First-principles data

With r2SCAN+U, we obtain for CsV2WO8 (P-3m1, #164) a total magnetic moment per atom of 0.08 μ_B/atom.
With r2SCAN+U, we obtain for Li3Fe(BO3)2 (P-1, #2) a total magnetic moment per atom of 0.00 μ_B/atom.
Calculations on Ca15NiIr4O24 (P2, #3) with r2SCAN+U yield a total magnetic moment per atom of 0.05 μ_B/atom.
With r²SCAN, we obtain for Sr2AcNpN4 (P2/m) a total magnetic moment per atom of 0.00 μ_B/atom.
With r²SCAN, we obtain for MnNp3S6 (Cmc21, #36) a total magnetic moment per atom of 0.00 μ_B/atom.
With r²SCAN, we obtain for TiMnAl2 (Cmcm, #63) a total magnetic moment per atom of 0.65 μ_B/atom.
With r²SCAN, we obtain for Fe4Rh (I4/m, #87) a total magnetic moment per atom of 2.43 μ_B/atom. Experimentally, Fe0.8Rh0.2 (alloy) has a saturation moment per atom of 2.42 μB.
With r²SCAN, we obtain for Ti9W4Co (P63/mmc, #194) a total magnetic moment per atom of 0.00 μ_B/atom.
With r2SCAN+rVV10, we obtain for C2H8Fe2N8O7S4 (P-1, #2) a total magnetic moment per atom of 0.00 μ_B/atom.
Calculations on SrTi4O8 (C2/m) with r2SCAN+U yield a total magnetic moment per atom of 0.00 μ_B/atom.
With r²SCAN, we obtain for La12Co5Ge (Immm, #71) a total magnetic moment per atom of 0.00 μ_B/atom.
With r²SCAN, we obtain for Y2Sc3Rh2 (C2/m, #12) a total magnetic moment per atom of 0.13 μ_B/atom.
With r2SCAN+U, we obtain for BaMgCoF7 (P21/c) a total magnetic moment per atom of 0.00 μ_B/atom.
With r²SCAN, we obtain for Ca2Fe3Al9 (C2/c, #15) a total magnetic moment per atom of 0.14 μ_B/atom.
Calculations on BaCu(PO4)Cl (P212121, #19) with r2SCAN+U yield a total magnetic moment per atom of 0.00 μ_B/atom.
With r²SCAN, we obtain for Mn2Au8Al (C2/m, #12) a total magnetic moment per atom of 0.00 μ_B/atom.
Calculations on Mn2Pd9Au (P4/mmm, #123) with r²SCAN yield a total magnetic moment per atom of 0.00 μ_B/atom.
With r²SCAN, we obtain for Pu3Pd4 (R-3, #148) a total magnetic moment per atom of 2.29 μ_B/atom.
With r²SCAN, we obtain for Ag2NbV2S6 (P-1, #2) a total magnetic moment per atom of 0.00 μ_B/atom.
Calculations on Ag5Cl5F2 (C2/m, #12) with r²SCAN yield a total magnetic moment per atom of 0.00 μ_B/atom.
With r²SCAN, we obtain for Fe6Ge2P (P-62m, #189) a total magnetic moment per atom of 1.41 μ_B/atom.
Calculations on BaNi4Au8 (I4/mmm, #139) with r²SCAN yield a total magnetic moment per atom of 0.00 μ_B/atom.
Calculations on CeNpPO (Cmc21, #36) with r2SCAN+rVV10 yield a total magnetic moment per atom of 1.43 μ_B/atom.
Calculations on Tl2CrCl4 (I4/mmm) with r2SCAN+U+rVV10 yield a total magnetic moment per atom of 0.57 μ_B/atom.
With r²SCAN, we obtain for Mo2MnGaN (P4/mmm, #123) a total magnetic moment per atom of 0.41 μ_B/atom.
With r²SCAN, we obtain for Ba10Y5Cu15O34 (P-1, #2) a total magnetic moment per atom of 0.00 μ_B/atom.
With r²SCAN, we obtain for Ti2Bi (I4/mmm, #139) a total magnetic moment per atom of 0.30 μ_B/atom.
Calculations on LiCoRhF6 (P42nm, #102) with r2SCAN+U yield a total magnetic moment per atom of 0.00 μ_B/atom.
Calculations on NiInZrS3 (P21/m, #11) with r²SCAN yield a total magnetic moment per atom of 0.00 μ_B/atom.
Calculations on Eu5Pt2 (C2/c) with r²SCAN yield a total magnetic moment per atom of 5.20 μ_B/atom.
Calculations on Ca2Cr2O7 (P-1, #2) with r2SCAN+U yield a total magnetic moment per atom of 0.18 μ_B/atom.
With r2SCAN+U, we obtain for InVF6 (P-31c, #163) a total magnetic moment per atom of 0.25 μ_B/atom.